## rhombohedral Ba4 Ce1 O6 [R3̄c]
r2SCAN+rVV10 results
K_0: 79 GPa